Calculated properties

At the HISS level, a gallium substitutional on hafnium complexed with an oxygen vacancy (GaHf–VO) in HfO$_{4}$Zr (Pc) (at an O site coordinated by 2 Hf and 1 Zr (mean distance 2.11 Å), magnetic moment 1 μB in charge state -2 and 0 μB in charge state -3) (remark: it has rearranged away from the named sites; such values missed their lab check) shows a Franck–Condon relaxation energy in charge state -2 after a vertical transition from charge state -3 of 0.93 eV, a mean number of phonons emitted (Huang–Rhys factor) on relaxing in charge state -2 from the charge -3 geometry of 34, an effective phonon energy at charge -2, -2/-3 configuration coordinate of 21 meV, a Franck–Condon relaxation energy in charge state -3 after a vertical transition from charge state -2 of 0.87 eV, a mean number of phonons emitted (Huang–Rhys factor) on relaxing in charge state -3 from the charge -2 geometry of 28 and an effective phonon energy at charge -3, -2/-3 configuration coordinate of 23 meV.

According to hybrid DFT (HSE06), a carbon substitutional on oxygen complexed with a silicon substitutional on hafnium (CO–SiHf) in monoclinic HfO$_{2}$ (P2$_{1}$/c) (O sublattice position coordinated by 4 Hf atoms, mean separation 2.20 Å, total spin magnetization 1 μB (charge state -1), 0 μB (charge state -2)) (remark: one charge is never the lowest (negative U); such values missed their lab check) has a Franck–Condon relaxation energy in charge state -1 after a vertical transition from charge state -2 of 1.07 eV, a mean number of phonons emitted (Huang–Rhys factor) on relaxing in charge state -1 from the charge -2 geometry of 29, an effective phonon energy at charge -1, -1/-2 configuration coordinate of 31 meV, a Franck–Condon relaxation energy in charge state -2 after a vertical transition from charge state -1 of 1.09 eV, a mean number of phonons emitted (Huang–Rhys factor) on relaxing in charge state -2 from the charge -1 geometry of 28 and an effective phonon energy at charge -2, -1/-2 configuration coordinate of 33 meV.